{"compound": "HfLaO6Sb", "space_group": "P312", "method": "r²SCAN+rVV10", "formation energy per atom [eV per atom]": -3.00}
{"compound": "MgHf2O5", "space_group": "Cc", "system": "no spin", "method": "r²SCAN", "formation energy per atom [eV per atom]": -3.53}
{"compound": "ZrMoGa3", "space_group": "I4/m", "system": "no spin", "method": "r²SCAN", "formation energy per atom [eV per atom]": -0.28}
{"compound": "CuGa2Si2N5", "space_group": "P1", "method": "r²SCAN", "formation energy per atom [eV per atom]": -0.77}
{"compound": "BErH6", "space_group": "I4/mmm", "method": "r²SCAN+rVV10", "formation energy per atom [eV per atom]": -0.26}
{"compound": "ordered Sn0.25Si0.75", "space_group": "C2", "method": "r²SCAN", "formation energy per atom [eV per atom]": 0.05}
{"compound": "BaSrRuNbO6", "space_group": "P63/mmc", "method": "r²SCAN", "formation energy per atom [eV per atom]": -2.68}
{"compound": "InO4Ru", "space_group": "P21/c", "method": "r²SCAN", "formation energy per atom [eV per atom]": -1.37}
{"compound": "CaAl2HfO6", "space_group": "C2/c", "method": "r²SCAN", "formation energy per atom [eV per atom]": -3.48}
{"compound": "CoGeMn", "space_group": "P4/nmm", "method": "r²SCAN", "formation energy per atom [eV per atom]": -0.20}
{"compound": "La2WO5(O2)", "space_group": "P3", "method": "r²SCAN+rVV10", "formation energy per atom [eV per atom]": -2.94}
{"compound": "ZrSiSe4", "space_group": "P21/c", "method": "r²SCAN+rVV10", "formation energy per atom [eV per atom]": -1.03}
{"compound": "As2CrSnSr", "space_group": "R3m", "method": "r²SCAN", "formation energy per atom [eV per atom]": -0.51}
{"compound": "LaYMgO4", "space_group": "P4122", "method": "r²SCAN", "formation energy per atom [eV per atom]": -3.27}
{"compound": "CrF7Mn", "space_group": "P21/c", "method": "r²SCAN+U+rVV10", "formation energy per atom [eV per atom]": -2.70}
{"compound": "P3Sc2Y2Zr", "space_group": "P21/m", "method": "r²SCAN+rVV10", "formation energy per atom [eV per atom]": -1.30}